MoSi2-type AlAu2, +1% biaxial strain in the (001) plane, other dimensions held by HSE12 (remark: without LO-TO splitting) -> ω_max(Γ) 180 1/cm